Computed values

With hybrid DFT (HSE06), we obtain for Li3SbSe3S (space group Cm) a calculated lowest direct bandgap of 2.673 eV.